First-principles data

Compound, Symmetry, Case, Method, Remark, Result, experiment
BiAl2LaO6, R32, -, r²SCAN, -, direction-averaged hole mass mh (harmonic mean) 1.716 m₀, -
CoMnSb2As2, Pm, pressure: 16 GPa, DFT-LDA, -, average DOS within approximately ±0.2 eV of the Fermi level 0.603 states/eV per atom; spin polarisation of the electronic states near the Fermi level -43.70 %; maximum local spin moment 0.570 μ_B, -
Co4MnCaO8, F-43m, -, PBE+U, -, cell volume per atom 11 A^3/atom, -
AlGaSc2O6, R3, "biaxial ε∥ = -1.5%, (0001) plane", MS2, doubtful, direction-averaged hole mass mh (harmonic mean) 1.753 m₀, -
TiCrSr2O6, Fm-3m, -, r²SCAN, -, magnetic moment 0.2 μB/atom, -
ordered RuBr1.5I1.5, Amm2, "biaxial ε∥ = +0.8%, (100) plane", PBE+D3(BJ), -, distance from Br to its farthest first-shell neighbor 2.548 Å; perpendicular strain ε⊥ along the (100) normal -0.206 %, -
beta-Si3N4, -, "P = 4 GPa, starting from P63", GGA-PBEsol, -, relative enthalpy ΔH vs. the I-43d polymorph -62.82 meV atom⁻¹, -
cubic perovskite SnPbO3, -, -, GGA-PBE, -, modulus of rigidity (Hill average) 80.33 GPa; modulus of elasticity (Hill average) 203.4 GPa; c11 260.6 GPa; c12 87.12 GPa; c44 76.30 GPa, -
FePt3Ni2, Pmmm, +1% biaxial strain in the (001) plane, EAM (force field), -, strain energy 2.127 meV atom⁻¹; ⟨σ∥⟩ (tension positive) 2.694 GPa, -
W4Ta4SiCN4, C222, -, GGA-PBE, -, average DOS within approximately ±0.4 eV of the Fermi level 0.445 states/eV per atom, -
RuSi2, Fm-3m, fixed CoSi2 cell, GGA-PBEsol, -, minimum optical phonon frequency ω_min at the Γ point (imaginary modes negative) 391.5 1/cm, -
AuSb2, Fm-3m, -, GGA-PBE, doubtful, average DOS within approximately ±0.2 eV of the Fermi level 0.331 states/eV per atom; average vF 11.06 10⁵ m/s, -
NbW3C4, P4/mmm, -, rev-vdW-DF2, -, average DOS within approximately ±0.2 eV of the Fermi level 0.483 states/eV per atom, -
ordered Sn1.5Ge1.5N4, C2, -0.5% uniaxial deformation along [100], r²SCAN, -, CBM effective mass 0.15 m₀, -
hexagonal GaInO3, -, -, MACE-MPA-0 (machine-learned potential), -, bulk modulus 160 GPa, -
ordered Ta0.5Nb0.5N, Pmm2, "Pmm2 ordering, 17% unlike pairs", GGA-PBE, -, calculated band-gap energy 0.0 eV, -
B1 CdSe, -, +2.4% uniaxial deformation along [111], GGA-PBE, doubtful, average DOS within approximately ±0.2 eV of the Fermi level 0.183 states/eV per atom, -
diamond cubic Si, Fd-3m, -, HSE06@PBE, -, calculated band-gap energy 1.1 eV, band gap 1.12 eV (diamond structure)
ReSSe, P-3m1, -, PBE+D3(BJ), -, E_form -0.3 eV atom⁻¹, -
NaAg2SbTe4, I-42m, -, B3LYP, -, calculated band-gap energy 1.2 eV, -
In2Sc5N7, I4/mmm, "biaxial ε∥ = +1%, (110) plane", GGA-PBE, -, strain energy 2.427 meV atom⁻¹; ⟨σ∥⟩ (tension positive) 3.349 GPa, -
19H-SiC, -, -, r²SCAN, -, lattice parameter a 3.077 Å; cell length c 47.84 Å; theoretical density 3.225 g cm⁻³; average nearest-neighbor distance 1.884 Å; distance from carbon to the closest atom in its first coordination shell 1.883 Å; distance from C to its farthest first-shell neighbor 1.894 Å, "a = 3.08, c = 47.85 Å (19H); SiC (phase not stated): density 3.18 g/cm³ (fibre)"
TaCl4, P4/mcc, -, GGA-PBEsol, -, calculated band-gap energy 0.0 eV, -
NiO, R-3m, -, rigid-ion Morse (force field), -, bulk modulus 193 GPa, "bulk modulus 173.3 GPa (trigonal, single crystal, 296 K, adiabatic, Hill average, ultrasonic pulse)"